Computed values

At the r2SCAN+D3(BJ)-ATM+SOC level, the (100) surface plane of HfNbPd [P4/nmm, no. 129] (6.8 Å slab) shows a density of states within about 0.2 eV of the Fermi level of 0.957 states/eV per atom. At the r²SCAN level, the (11-20) surface plane of Au2GeSb [R-3m, no. 166] (7.9 Å slab) shows a work function of 4.71 eV. According to HSE, CdMgHg2S3Se [Pm] (remark: doubtful: it includes the strain energy of another functional's geometry) has an energy of mixing from CdHg3S3Se and CdMg3S3Se in the Amm2 structure of 4.965 meV/atom. At the HSE06+D3(BJ) level, an arsenic dopant on a selenium site (site 4 of 5) in HfPt3Se5Te3 [P3m1, no. 156] (1/15 substitution) shows a substitution energy of 0.15 eV. According to GGA-PBEsol, Zn2Sn2P2BiSb [P1] (remark: doubtful: the gap is so narrow that the bands may be crossed or inverted) has a calculated band gap of 0.10 eV. According to EAM (force field), MoCo2Al [P4/mmm, no. 123] (remark: doubtful: it relaxed to a cell whose proportions differ from the given one's by over 8%) has a bulk modulus of 108 GPa. At the SCAN+rVV10 level, a neutral fluorine interstitial in K2Li2PbO4 [C2/m, no. 12] (supercell of 27 atoms) shows a calculated widest gap near the Fermi level of 1.909 eV and a calculated gap between filled and empty levels of 1.454 eV. According to SG4, a (001) film of Au6Ag5In (about 12 Å thick ({110} on the underlying tetragonal axes)) has a work function of 4.49 eV. According to GGA-PBEsol, the (10-10) surface plane of NiCuSb2 [P-3m1, no. 164] (3.5 Å slab) (remark: doubtful) has a work function of 4.81 eV. At the r²SCAN level, the (010) surface plane of orthorhombic CoSe2 (11.4 Å slab) shows a surface energy of 0.36 J/m². According to MS-PBEl, the (010) surface plane of Sc3AsTe3 [P21/m, no. 11] (7.9 Å slab) has an ionization potential of 4.91 eV. According to rVV10, a two-dimensional crystal of PtSe2Br2 [C2/m, no. 12] (1-layer slab) has a formation energy of -0.38 eV per atom. According to r2SCAN+SOC, the (100) surface of TiRu4Ge3 [I4/mmm] (4.2 Å film) has a density of states within about 0.2 eV of the Fermi level of 0.927 states/eV per atom. According to GGA-PBEsol, a hafnium dopant on a scandium site (14-fold site) in Sc3VRu4 [P4/mmm, no. 123] (1/12 substitution) has a substitution energy of -0.53 eV. According to HSE12, a sheet of orthorhombic CuGeO3 [Pmma] (2 layers) (remark: not the ground state) has an electron affinity of 4.57 eV. At the rev-vdW-DF2 level, a neutral selenium vacancy defect in ZrPtSe2Te2 [P-3m1, no. 164] (24-atom supercell, referenced to the pure elements) shows a formation energy of 3.59 eV. At the r2SCAN+rVV10 level, the (11-20) surface of MgInVCl6 [P312] (9.5 Å film) shows a surface energy of 0.32 J/m². According to DFT-LDA, HgIn2PbCl4 [C2/m, no. 12] (remark: doubtful: it includes the strain energy of another functional's geometry) has a formation energy of -1.06 eV per atom. At the r²SCAN level, Tm2Si2O7 [C2/m, no. 12] (remark: not the ground state) shows a largest spin moment on one atom of 1.951 μB. According to HSE, the (0001) surface plane of Zr3NO [R-3, no. 148] (20.8 Å slab) has a calculated band gap of 0.00 eV. According to HSE12s, the (001) surface plane of TaIrSi [Pnma, no. 62] (3.6 Å slab) (remark: doubtful: it includes the strain energy of another functional's geometry) has a surface energy of 3.00 J/m². According to OFR2, VRh3 [P63/mmc, no. 194] (remark: doubtful: it includes the strain energy of another functional's geometry) has a formation energy of -0.41 eV per atom. At the PET-OMat-S (machine-learned potential) level, FeCo5Zn2 [I4/mmm, no. 139] shows a volume of 11.6 Å³ per atom. According to HSE, a neutral arsenic-on-gold antisite defect in AuSnAs [P1, no. 1] (36-atom supercell, referenced to the pure elements) (remark: doubtful: it includes the strain energy of another functional's geometry) has a formation energy of 1.30 eV. At the GGA-PBEsol level, a strontium dopant on a barium site (18-fold site) in Ba3Ir4Ge16 [Fmmm, no. 69] (1/6 substitution) shows a substitution energy of 0.34 eV. At the GGA-PBEsol level, Li4Si2SeS5 [Cm] shows a volume of 19.8 Å³ per atom. At the GGA-PBEsol level, Ba5InAl5 [P-6m2, no. 187] shows a density of states within about 0.4 eV of the Fermi level of 0.663 states/eV per atom. According to BLYP, a neutral yttrium-on-bismuth antisite defect in YBiO2F2 [P-4m2, no. 115] (24-atom supercell, referenced to the pure elements) (remark: doubtful: it includes the strain energy of another functional's geometry) has a formation energy of -7.24 eV. At the BEEF-vdW level, Pd4SiP [Fddd, no. 70] shows a density of states within about 0.4 eV of the Fermi level of 0.578 states/eV per atom. According to HSE, Y3FeAl3Si2 [P-62m, no. 189] has a density of states within about 0.4 eV of the Fermi level of 0.249 states/eV per atom. According to rMS-RPBEl, the (100) surface plane of TiWCu [P4/nmm, no. 129] (7.8 Å slab) (remark: doubtful: it includes the strain energy of another functional's geometry) has a surface energy of 2.83 J/m². According to DFT-LDA, Ga4Al2PSb5 [P3m1, no. 156] has a calculated gap between filled and empty levels of 0.000 eV.